First-principles data

When amorphous SiAlOxNy (Si:Al = 62:38, O:N = 73:27) is calculated with r²SCAN+rVV10 (remark: a learned potential made the glass), the mass per unit volume is 2.851 g/cm3, the elastic modulus (E) is 142.082 GPa, the mean cation coordination number is 4.168, the average bond distance is 1.739 Å and the energy of formation is -2.458 eV atom⁻¹.